With optB88-vdW, we obtain for the point defect P_{S} (next to 3 Hf) in trigonal HfTaS₂Se₂ [P3m1] (1 in 8) (remark: doubtful: it includes the strain energy of another functional's geometry) a substitution energy of 2.23 eV.